DFT results

BaCuAlSi2 (No. 119); r2SCAN+SOC; density of states within about 0.2 eV of the Fermi level: 0.207 states/eV per atom
Y3B2 (No. 166), on the lattice of Y3C2; r2SCAN+D3(BJ); density of states within about 0.2 eV of the Fermi level: 1.066 states/eV per atom
BaMgAg2Al (I-4m2); AM05; density of states within about 0.2 eV of the Fermi level: 0.562 states/eV per atom
Zr2VB4 (Immm), on the lattice of Ta2VB4; SCAN; density of states within about 0.2 eV of the Fermi level: 0.353 states/eV per atom
YAl2 (No. 191), +1% biaxial strain in the (0001) plane; DFT-r2SCAN; density of states within about 0.2 eV of the Fermi level: 0.390 states/eV per atom; mean Fermi velocity: 6.205 10⁵ m/s; mean in-plane stress, positive in tension: 1.468 GPa
TiV2Ga3 (Cmmm), -1.2% uniaxial strain along [010]; DFT-PBEsol; density of states within about 0.2 eV of the Fermi level: 0.525 states/eV per atom; energy relative to the unstrained cell: 0.642 meV/atom; uniaxial stress, positive in tension: -1.121 GPa
Ti5W4 (No. 164); DFT-HSE06; density of states within about 0.2 eV of the Fermi level: 0.825 states/eV per atom
Pd3S2 (R32); TM; density of states within about 0.2 eV of the Fermi level: 0.362 states/eV per atom
TaCu3 (No. 225); BEEF-vdW; density of states within about 0.2 eV of the Fermi level: 0.375 states/eV per atom; mean Fermi velocity: 4.410 10⁵ m/s
Cu2MoBr6 (No. 148), +2.4% biaxial strain in the (0001) plane; r2SCAN+D3(BJ); density of states within about 0.2 eV of the Fermi level: 0.614 states/eV per atom; spin polarisation near the Fermi level: 98.84 %; largest spin moment on one atom: 2.001 μB; energy relative to the unstrained cell: 5.616 meV/atom; mean in-plane stress, positive in tension: 1.325 GPa
GaB2As2Sb (No. 44); r2SCAN+rVV10; density of states within about 0.2 eV of the Fermi level: 0.073 states/eV per atom
Zn3Sn (No. 166); DFT-HSE06; density of states within about 0.2 eV of the Fermi level: 0.292 states/eV per atom; mean Fermi velocity: 11.95 10⁵ m/s
Cd4LaY (No. 216), on the lattice of Mg4LaY; DFT-HSE06; density of states within about 0.2 eV of the Fermi level: 0.645 states/eV per atom
CsCl-type MgLa; BEEF-vdW; density of states within about 0.2 eV of the Fermi level: 1.138 states/eV per atom; mean Fermi velocity: 3.226 10⁵ m/s; Drude plasma energy (mean over directions): 3.412 eV; resistivity times mean free path, ρλ (mean over directions): 15.76 10⁻¹⁶ Ω m²
D022 NbPd3 (No. 139), -1.5% biaxial strain in the (110) plane, other dimensions held; DFT-HSE06; density of states within about 0.2 eV of the Fermi level: 0.322 states/eV per atom; mean Fermi velocity: 6.102 10⁵ m/s; energy relative to the unstrained cell: 11.42 meV/atom; mean in-plane stress, positive in tension: -8.420 GPa
Ca2GaSn (No. 38); DFT-HSE06; density of states within about 0.2 eV of the Fermi level: 0.227 states/eV per atom; mean Fermi velocity: 5.906 10⁵ m/s